Computed values

MoO2I2* → MoOI2* + O* on Mo(110) precovered with 14.3 Zn/nm² (1.12 nm² cell) was studied in rev-vdW-DF2 (remark: this method missed its lab check on clean surfaces' barriers; an adsorbed state may be short-lived; it may split as it lands; DFT didn't follow the whole path), where its activation energy (E_a) relative to the adsorbed reactant state equals 1.24 eV.

Within r²SCAN, an In atom (bonded to 5 O; 3.61 Å from the defect) at an O vacancy (charge 0; the missing O was bonded to 2 In and 1 Zn; nearest metals In at 1.8 Å, Zn at 2.0 Å, In at 2.1 Å, In at 3.5 Å and Ga at 3.5 Å) in amorphous In-Ga-Zn oxide (In:Ga:Zn = 4:2:3) (remark: such values missed their lab check, which had only other elements; a learned potential made the glass; the sign means little, as η is near 1) is found to have a C_Q (e²qQ/h) of ¹¹⁵In of 178 MHz and an asymmetry η_Q of the quadrupole coupling tensor of 0.95.

heavily silicon-doped BP (F-43m, 2.7×10²¹ dopant atoms/cm³ on 6.25% of the phosphorus sites) (periodic array of neutral dopants, at the undoped r2SCAN lattice, no spin-orbit coupling) was studied in HSE06 on r²SCAN geometries (remark: not checked against measurements), where its penetration of the Fermi level into the valence band of the impurity-free host with as many holes in a uniform negative background equals 0.577 eV.

An O atom (bonded to 4 Zn; 3.07 Å from the defect) at an O vacancy holding two H (charge 0; as two H on metals; the missing O was bonded to 4 Zn; nearest metals Zn at 1.7 Å, Zn at 2.0 Å, Zn at 2.5 Å, Zn at 3.1 Å and Zn at 3.4 Å) in indium zinc oxide (amorphous, 1 In per 3 Zn) was studied in r²SCAN (remark: such values missed their lab check; a learned potential made the glass; includes a lasting rearrangement of the glass), where its ¹⁷O quadrupolar coupling constant C_Q equals 1.50 MHz and its asymmetry η_Q of the quadrupole coupling tensor equals 0.54.

A rhenium substitutional on aluminum in cubic nickel monoaluminide [Pm-3m, cubic] was studied in PBEsol on r²SCAN geometries (remark: not checked against measurements), where its solution energy of Re relative to bulk Re and bulk Al equals 2.66 eV.

A primary W recoil in tungsten disulphide (2H polytype, bonded to 6 S, 150-atom cell at 0 K, at r2SCAN+rVV10's lattice, kicked about 3° off [-1010], 38° from pointing at a bonded neighbour, on a line that passes 1.5 Å from the S atom 1.9 Å ahead, one trajectory after a recoil of 32.6 eV) was studied in r²SCAN molecular dynamics (remark: may be off, as a trajectory didn't conserve energy well), where its recoil atom kinetic energy after 8.88 fs equals 28.69 eV, its recoil atom kinetic energy after 13.05 fs equals 24.49 eV, its recoil atom kinetic energy after 20.08 fs equals 17.29 eV, its recoil atom kinetic energy after 29.52 fs equals 9.43 eV, its recoil atom kinetic energy after 41.28 fs equals 3.41 eV and its recoil atom kinetic energy after 66.12 fs equals 0.73 eV.

the step from cyclo[C(CH)CCCHCH(O)]* and O* (initial state) to cyclo[C(CH)CCCCH(O)]* and OH* (final state) on the Ir(100) facet was studied in r²SCAN+rVV10//rev-vdW-DF2 (remark: the same calculation in rev-vdW-DF2 missed its lab check), where its ΔE‡ from the separately adsorbed reactants equals 1.44 eV.

Within HSE, C on O's site with added H near the interface of amorphous Al2O3 on amorphous InGa3Zn2O8 (5.9 Å into the amorphous InGa3Zn2O8 from interface 1) (remark: one site in one model; the passivant doesn't stay bonded at the defect) is found to have a net spin magnetic moment in charge state +4 of 1 μB and a largest local magnetic moment by Hirshfeld analysis, on C, charge state +4 of 0.52 μB.

an additional F atom in a-W36Si14N50 (mean over cells, most stable site half filled in equilibrium with ideal F2 gas) was studied in RPBE on rescaled r²SCAN geometries (remark: not checked against measurements; the glass itself settled at a site, which makes this unsure; a most stable site has a host atom moved to another place, and a lower one may have been missed; a cell of the glass isn't fully settled; a learned potential made the glass), where its decimal logarithm of the gas-phase pressure in bar at 25 °C equals -113.1, its decimal logarithm of the gas-phase pressure in bar at 100 °C equals -88.6 and its decimal logarithm of the gas-phase pressure in bar at 400 °C equals -45.3.

Within HSE06 on r²SCAN geometries, an O atom (bonded to 2 In and 1 Ga; 3.20 Å from the defect) at interstitial H (charge -1; as a hydroxyl; nearest metals Ga at 2.4 Å, In at 2.7 Å, In at 2.7 Å, In at 2.9 Å and In at 3.1 Å) in amorphous In-Ga-Zn oxide (In:Ga:Zn = 4:1:1) (remark: such values missed their lab check; a learned potential made the glass; metals trap two of the electrons, and in HSE06 such forms are almost never as stable as charge +1; includes a lasting rearrangement of the glass) is found to have a ¹⁷O quadrupolar coupling constant C_Q of 5.60 MHz.

A gallium substitutional on silicon in 3C-silicon carbide (3C polytype, charge 0, spin 1/2, about C3v symmetry, nucleus: C with 3 Si at 1.85 to 1.87 Å and 1 Ga at 1.98 Å, 3.29 Å from the atom with the most spin, mean of 3 alike) was studied in r²SCAN on HSE06 geometries (remark: in a test radical the isotropic part was over 25% off the all-electron value), where its isotropic HFCC for ¹³C equals 5.44 MHz and its anisotropic ¹³C HFC A_aniso (A∥ = A_iso + 2A_aniso) equals 4.95 MHz.

An O atom (bonded to 3 Ga; 3.12 Å from the defect) at an O vacancy with one H 2.8 Å away (charge -1; as H on metal; the missing O was bonded to 2 Ga and 1 Zn; the metals nearest to the vacant site are Ga at 1.5 Å, Ga at 1.5 Å, Zn at 2.6 Å, Ga at 3.5 Å and Zn at 3.5 Å) in gallium zinc oxide (amorphous, 2 Ga per 1 Zn) was studied in LAK on r²SCAN geometries (remark: such values missed their lab check; a learned potential made the glass; metals trap two of the electrons), where its ¹⁷O quadrupolar coupling constant C_Q equals 5.68 MHz.

An O atom (bonded to 1 In, 1 Ga and 1 Zn; 2.35 Å from the defect) at an O vacancy holding one H (charge -1; as H on metal; the missing O was bonded to 2 Ga and 1 Zn; nearest metals Ga at 1.6 Å, Zn at 1.7 Å, Ga at 1.9 Å, Ga at 2.9 Å and Zn at 3.4 Å) in amorphous oxide with a metal composition of In:Ga:Zn = 1:3:2 was studied in r²SCAN (remark: not checked against measurements; a learned potential made the glass; it may ionize in a larger cell; metals trap two of the electrons, and in HSE06 such forms are almost never as stable as charge +1; without the cell's charged background, about 0.2 eV higher per unit of positive charge; with the core hole its sign may differ), where its initial-state O 1s core-level binding energy shift relative to the O average in the defect-free film equals -0.55 eV and its change in the atom's initial-state O 1s binding energy on introducing the defect equals -0.09 eV.

Within r²SCAN, substitutional Re on the Ti site in amorphous TiSi (mean over sites) (remark: not checked against measurements; a learned potential made the glass; sites were chosen for an easy hop of the host's atom) is found to have a migration energy for exchange with a neighbouring Ti vacancy of 1.30 eV.

Within DD-r²SCAN, Ge on Cd's site in zinc-blende CdTe [F-43m] (in its lowest form at each charge) (remark: not checked against measurements) is found to have a ΔV_rel (q = +1, E_F = E_V) of 3.3 Å³, a trace of the relaxation volume tensor for q = +1, E_F at the CBM of 16.7 Å³, a formation energy shift per percent of tensile biaxial (001) strain, q = +1, at E_F = E_V of -6 meV/% and a ∂E_form/∂ε for [110] uniaxial loading with free lateral relaxation, tensile strain positive, charge +1, Fermi energy at the VBM of -3 meV/%.

Within optB88-vdW//rev-vdW-DF2, the elementary step *CH + *O → *C + *OH over Rh(100) (remark: the same calculation in rev-vdW-DF2 missed its lab check) is found to have a ΔE‡ from the separately adsorbed reactants of 1.72 eV.

Within r²SCAN+rVV10, a short-circuited HfN(110)/wurtzite AlN(0001)/HfN(110) capacitor (8 cation planes thick, rock-salt HfN strained to fit the film, abrupt single-domain model, planes counted from the interface that the polarization points away from) (remark: not checked against measurements) is found to have a LDOS at E_F (cation plane 7) of 0.0018 per eV per cation and a LDOS at E_F (cation plane 8) of 0.0097 per eV per cation.

An O atom (bonded to 2 Ga and 1 Zn; 3.45 Å from the defect) at interstitial H (charge -1; as a hydroxyl; nearest metals Zn at 2.4 Å, Zn at 2.5 Å, Ga at 2.6 Å, Ga at 2.7 Å and Zn at 2.7 Å) in amorphous Ga-Zn oxide (Ga:Zn = 1:1) was studied in LAK on r²SCAN geometries (remark: such values missed their lab check; a learned potential made the glass; metals trap two of the electrons; includes a lasting rearrangement of the glass), where its ¹⁷O quadrupolar coupling constant C_Q equals 3.91 MHz.

Within r²SCAN, an O atom (bonded to 3 In and 1 Ga; 3.56 Å from the defect) at an O vacancy (charge 0; the missing O was bonded to 3 In and 1 Ga; nearest metals Ga at 1.6 Å, In at 2.0 Å, In at 2.3 Å, In at 2.7 Å and Ga at 3.4 Å) in amorphous In-Ga oxide (In:Ga = 3:1) (remark: not checked against measurements; a learned potential made the glass; it may ionize in a larger cell; with the core hole its sign may differ) is found to have an initial-state O 1s core-level binding energy shift relative to the O average in the defect-free film of 0.66 eV and a change in the atom's initial-state O 1s binding energy on introducing the defect of -0.07 eV.

Within HSE, Ga on Al's site next to interstitial Cu in alpha-Al2O3 [R-3c] (charge +2, spin 1/2, about C1 symmetry, nucleus: O with 4 Al at 1.89 to 2.07 Å and 1 Cu at 2.04 Å, 2.04 Å from the atom with the most spin) is found to have a ¹⁷O principal hyperfine coupling constant (smallest in magnitude) of -0.28 MHz, an oxygen-17 hyperfine interaction tensor eigenvalue with the middle absolute value of -0.42 MHz, a principal component of A(¹⁷O) with the largest absolute value of -11.8 MHz and a core-polarisation term of the isotropic ¹⁷O HFCC of 2.25 MHz.

A silver substitutional on gallium in cubic AlAs8Ga7 [F-43m, cubic] (an ordered alloy, on the 24g site with 4 As neighbours at a mean 2.46 Å) was studied in r²SCAN with HSE06 band edges (remark: spin-orbit coupling matters here, and is left out; less sure for a partly filled d or f shell), where its E(−/0) - E_VBM equals 0.24 eV, its E_CBM - E(−/0) equals 1.24 eV, its E(2−/−) - E_VBM equals 0.67 eV and its E_CBM - E(2−/−) equals 0.82 eV.

Within GGA-PBEsol, an α-In2Se3-type monolayer of Al2Se3 (relaxed from a polar start, fourfold metal below and sixfold above) (remark: not checked against measurements; another form is lower than the polar one) is found to have a lattice parameter of 3.739 Å, a vertical centre-to-centre distance between the highest and lowest atoms of 6.24 Å, a signed height of the middle anion over the average metal z of 0.376 Å, a 2D polarization P_z (+z upward, normal to the layers) of -15.82 pC/m and an electrostatic potential jump across the slab, top minus bottom vacuum of -1.787 V.

gaseous i-C3F7CN (name: heptafluoroisobutyronitrile) was studied in G0W0@ωB97X-D3(BJ)//ωB97X-D3(BJ), where its ionization energy of occupied level 1, counted from the highest, degenerate levels grouped equals 13.7 eV, its ionization energy of occupied level 2, counted from the highest, degenerate levels grouped equals 14.1 eV, its ionization energy of occupied level 3, counted from the highest, degenerate levels grouped equals 14.5 eV, its ionization energy of occupied level 4, counted from the highest, degenerate levels grouped equals 15.0 eV, its ionization energy of occupied level 5, counted from the highest, degenerate levels grouped equals 15.7 eV and its ionization energy of occupied level 6, counted from the highest, degenerate levels grouped equals 16.4 eV.

Sc on Hf's site next to Y on Zr's site in HfZrO4 [Pc] (polar orthorhombic phase, Hf and Zr in alternate (001) planes, charge 0, atom: Sc with 7 O at 2.08 to 2.26 Å, part of the defect) was studied in HSE06 ΔSCF on r²SCAN geometries (remark: such values missed their lab check, which had only other elements), where its Sc 2p binding energy minus that of scandium substituting for hafnium in charge state -1 equals 0.05 eV.

Within r²SCAN+rVV10 on rescaled rev-vdW-DF2 geometries, one substitutional Br at a first-layer Ti site on Si/Ti-terminated TiSi2(131) (C54 structure) (axes a < b < c, Br relaxes off the site) (remark: the same calculation in rev-vdW-DF2 missed its lab check on pure metals; metastable, as the impurity lies lower away from the site) is found to have a Br_Ti defect formation energy with chemical potentials fixed by gas-phase HBr minus ½ H2 for Br and the elemental solid for Ti of 0.45 eV.

AlH2(CH3) adsorbed on Al-terminated Ni2Al3(10-11) was studied in detailed balance with unit sticking on r²SCAN+rVV10//rev-vdW-DF2 (remark: the same calculation in rev-vdW-DF2 missed its lab check on binding energies), where its log10 k_des(200 °C) in s⁻¹ equals -10.0, its log10 k_des(300 °C) in s⁻¹ equals -5.3 and its log10 k_des(400 °C) in s⁻¹ equals -2.1.

Within r²SCAN+rVV10, a perovskite (BaZrO3)_8 cell with 1 Ba missing and Ta occupying 2 of the Zr positions (lowest arrangement found, stress-free, space group R-3m) (remark: not checked against measurements) is found to have a max. O displacement from ideal site of 0.12 Å.

Within r²SCAN, a carbon dangling bond with three silicon back bonds near the interface between SiO2 and the polar surfaces of 4H-SiC (0.8 Å into the 4H-SiC from interface 2, the C face, (000-1), of 4H-SiC against SiO2, total charge 0, reaction: C-H + HCl → C-Cl + H2) (remark: one path at one site in one model; an end point may not be fully relaxed; the reactants have a lower arrangement; the products have a lower arrangement; not checked against measurements) is found to have an energy change of the reaction (products minus reactants) of 4.49 eV.

An O atom (in C9H22O4V; bonded to C and V; one of 3 alike) of the adsorbed product of the step O-H* + VO(OiPr)3 → O-V(OH)(OiPr)3* on low-cristobalite SiO2 (101) facet terminated by single silanols at 4.9/nm² (coverage 0.61 per nm²) was studied in HSE06 ΔSCF on r²SCAN+rVV10 geometries (remark: not checked against measurements; the product may have lower forms), where its core-level O 1s binding-energy shift (relative to O bonded to C and V in gaseous VO(OiPr)3) equals 0.42 eV.

Within PBE0-D3(BJ) on r²SCAN+rVV10 geometries, the reaction Si-N + CH3OH → Si-OCH3 + H-N of one molecule with one Si-N bond in non-crystalline Si2N2O (at one 1.72 Å bond picked as typical, with the attacked Si bonded to 4 N, and the leaving N to 3 Si at angles of 118° and 128° to the bond) (remark: barely checked against measurements; a learned potential made the glass; other bonds change too; probably about 0.2 eV too low, to judge by coupled cluster on molecules; the attacked bond doesn't fully break) is found to have an E(TS) − E(free molecule) − E(empty glass) of 3.12 eV and an activation energy E_a from the lowest-energy pre-reaction state at the bond of 0.64 eV.

An unsupported 2.96-nm-thick nanosheet with (101) faces, made of tetragonal Al3Hf [I4/mmm, tetragonal] (D022 structure, 33 atomic layers, both faces Al-terminated and cut 0.90 Å above the next Al layer, 300 K, current along [010], by projection on atomic spheres) was studied in r²SCAN (remark: partly reconstructed from the ideal cut), where its ballistic conductance projected onto layer 7 from the top (Hf), normalised to the total equals 8.8 %, its ballistic conductance projected onto layer 8 from the top (Al), normalised to the total equals 1.0 %, its ballistic conductance projected onto layer 9 from the top (Al), normalised to the total equals 1.1 %, its ballistic conductance projected onto layer 10 from the top (Al), normalised to the total equals 0.9 %, its ballistic conductance projected onto layer 11 from the top (Hf), normalised to the total equals 9.5 % and its ballistic conductance projected onto layer 12 from the top (Al), normalised to the total equals 1.0 %.

Y-substituted Pbca HfO2 (antipolar orthorhombic), Y/(all cations) = 6.25%, compensating O vacancy site fraction = 1.56% (clamped to the polar phase's (111) plane at +3% biaxial strain, in its own lowest orientation, one quasi-random Hf30Y2O63 cell) was studied in r²SCAN+rVV10 (remark: not checked against measurements), where its shortest lattice parameter of the pseudocubic cell equals 5.112 Å, its second-longest pseudocubic lattice parameter equals 5.127 Å and its longest edge of the pseudocubic cell equals 5.284 Å.